Calculations on slip by 1/2[110] on (001) in CoSi2 (space group Fm-3m) (between atomic planes 1.33 Å apart) with PBEsol on r²SCAN geometries (remark: not checked against measurements) yield a unstable stacking fault energy (relaxed only along the normal) of 3081 mJ/m².

Calculations on slip by 1/3[1-100] on the (0001) plane in Mg (space group P63/mmc) with LDA on r²SCAN geometries (remark: not checked against measurements) yield a unstable stacking fault energy (relaxed only along the normal) of 98.0 mJ/m² and a fault energy after the whole slip (relaxed only along the normal) of 37.8 mJ/m².

With LDA on r²SCAN geometries, we obtain for slip by 1/6[11-2] on the (111) plane in Cu (space group Fm-3m) (2% biaxial compressive strain in the plane) (remark: not checked against measurements) a unstable stacking fault energy (relaxed only along the normal) of 181 mJ/m² and a fault energy after the whole slip (relaxed only along the normal) of 42.3 mJ/m².

With PBEsol on r²SCAN geometries, we obtain for slip by 1/3[-12-10] on the (10-10) plane in Os (space group P63/mmc) (remark: not checked against measurements) a unstable stacking fault energy (relaxed only along the normal) of 1599 mJ/m².

With r2SCAN, we obtain for slip by 1/6[11-2] on (111) in BN (space group F-43m) (in the glide set, with 2×10²⁰ free holes per cm³) (remark: not checked against measurements) a unstable stacking fault energy (relaxed only along the normal) of 3435 mJ/m², a fraction of the slip at the energy's maximum (relaxed only along the normal) of 0.5, a greatest restoring stress (relaxed only along the normal) of 74.83 GPa and a fault energy after the whole slip (relaxed only along the normal) of 206 mJ/m².

With HSE06 on r²SCAN geometries, we obtain for slip by 1/3[-12-10] on (10-10) in ZnS (space group P63mc) (between atomic planes 2.20 Å apart) (remark: not checked against measurements) a unstable stacking fault energy (also relaxed sideways) of 758 mJ/m².

Calculations on slip by 1/6[-1-12] on the (111) plane in NZr (space group Fm-3m) with PBEsol on r²SCAN geometries (remark: not checked against measurements) yield a unstable stacking fault energy (relaxed only along the normal) of 1616 mJ/m² and a fault energy after the whole slip (relaxed only along the normal) of 1158 mJ/m².

Calculations on slip on (010) with slip vector [100] in Ag3Sn (space group Pmmn) (cut between planes with d = 2.40 Å, axes chosen so that a > c > b) with r2SCAN (remark: not checked against measurements) yield a unstable stacking fault energy (also relaxed sideways) of 251 mJ/m² and a fraction of the slip at the energy's maximum (also relaxed sideways) of 0.38.

Calculations on slip on (110) with slip vector [001] in AlIr (space group Pm-3m) (stretched by 3% perpendicular to the plane, with the work term for that constant stress included) with LDA on r²SCAN geometries (remark: not checked against measurements) yield a unstable stacking fault energy (also relaxed sideways) of 481 mJ/m².

Calculations on slip by 1/2[1-10] on (110) in AlP (space group F-43m) with LDA on r²SCAN geometries (remark: not checked against measurements) yield a unstable stacking fault energy (relaxed only along the normal) of 1546 mJ/m².

With HSE06 on r²SCAN geometries, we obtain for slip by [0001] on (10-10) in CdS (space group P63mc) (between atomic planes 2.40 Å apart) (remark: not checked against measurements; a relaxation didn't converge; the crystal came apart on this path, so it's no barrier to slip) a unstable stacking fault energy (relaxed only along the normal) of 1088 mJ/m².

With HSE06 on r²SCAN geometries, we obtain for slip by 1/2[1-10] on the (111) plane in Ge (space group Fd-3m) (on the shuffle plane, hole density nh = 10×10²⁰ /cm³ (free carriers)) (remark: not checked against measurements; the cell has little or no gap) a unstable stacking fault energy (also relaxed sideways) of 1516 mJ/m².

With HSE06 on r²SCAN geometries, we obtain for slip by 1/3[-12-10] on the (10-10) plane in BeO (space group P63mc) (slip plane in the smaller of the interplanar spacings, 0.78 Å) (remark: not checked against measurements) a unstable stacking fault energy (relaxed only along the normal) of 2913 mJ/m².

Calculations on slip by 1/3[-12-10] on (10-10) in InN (space group P63mc) (between atomic planes 1.02 Å apart, between its closer planes) with PBEsol on r²SCAN geometries (remark: not checked against measurements) yield a unstable stacking fault energy (relaxed only along the normal) of 2247 mJ/m².

Calculations on slip by 1/2[1-11] on (110) in Nb (space group Im-3m) (under 2% compressive biaxial strain in the plane) with RPBE on r²SCAN geometries (remark: not checked against measurements) yield a unstable stacking fault energy (relaxed only along the normal) of 611 mJ/m².

Calculations on slip by 1/2[1-10] on the (111) plane in InP (space group F-43m) (on the shuffle plane, hole density nh = 10×10²⁰ /cm³ (free carriers)) with LDA on r²SCAN geometries (remark: not checked against measurements) yield a unstable stacking fault energy (relaxed only along the normal) of 899 mJ/m².

Calculations on slip by 1/2[110] on the (001) plane in AlN (space group F-43m) (cut between adjacent atomic planes with a spacing of 1.09 Å) with LDA on r²SCAN geometries (remark: not checked against measurements) yield a unstable stacking fault energy (also relaxed sideways) of 4838 mJ/m².

Calculations on slip by 1/6[11-2] on (111) in C (space group Fd-3m) (in the glide set, under 3% tensile strain along the plane's normal, counting the work against that constant stress) with LDA on r²SCAN geometries (remark: not checked against measurements) yield a unstable stacking fault energy (relaxed only along the normal) of 5479 mJ/m² and a fault energy after the whole slip (relaxed only along the normal) of 91.4 mJ/m².

Calculations on slip by 1/2[1-10] on the (110) plane in CaF2 (space group Fm-3m) (cut between adjacent atomic planes with a spacing of 1.92 Å) with PBEsol on r²SCAN geometries (remark: not checked against measurements) yield a unstable stacking fault energy (also relaxed sideways) of 1283 mJ/m².

With r2SCAN, we obtain for slip by 1/2[1-11] on the (110) plane in AlNi (space group Pm-3m) (2% biaxial compressive strain in the plane) (remark: not checked against measurements) a unstable stacking fault energy (relaxed only along the normal) of 942 mJ/m², a fraction of the slip at the energy's maximum (relaxed only along the normal) of 0.6, a greatest restoring stress (relaxed only along the normal) of 10.89 GPa and a fault energy after the whole slip (relaxed only along the normal) of 761 mJ/m².

With PBEsol on r²SCAN geometries, we obtain for slip on (100) with slip vector [001] in AlCo (space group Pm-3m) (remark: not checked against measurements) a unstable stacking fault energy (relaxed only along the normal) of 2276 mJ/m².

With HSE06 on r²SCAN geometries, we obtain for slip by 1/6[11-2] on the (111) plane in SeZn (space group F-43m) (slip between the closely spaced atomic planes (glide set)) (remark: not checked against measurements) a unstable stacking fault energy (relaxed only along the normal) of 708 mJ/m² and a fault energy after the whole slip (relaxed only along the normal) of 11.9 mJ/m².

Calculations on slip by 1/6[11-2] on the (111) plane in AuCu3 (space group Pm-3m) (cut between adjacent atomic planes with a spacing of 2.16 Å) with RPBE on r²SCAN geometries (remark: not checked against measurements) yield a unstable stacking fault energy (relaxed only along the normal) of 157 mJ/m² and a fault energy after the whole slip (relaxed only along the normal) of 128 mJ/m².

Calculations on slip by 1/6[11-2] on the (111) plane in Al (space group Fm-3m) with LDA on r²SCAN geometries (remark: not checked against measurements) yield a unstable stacking fault energy (relaxed only along the normal) of 172 mJ/m² and a fault energy after the whole slip (relaxed only along the normal) of 132 mJ/m².